Computed values

1. cubic Ag3Sn7 (Im-3m, cubic): r2SCAN+rVV10 formation energy 0.18 eV per atom